Compound & Symmetry & Method & Average on-site IFC (Na) [N/m] & Average on-site IFC (S) [N/m] & Average on-site IFC (O) [N/m] \\
\hline
Na2S2O3 & P21/c & r2SCAN & 41 & 597 & 346 \\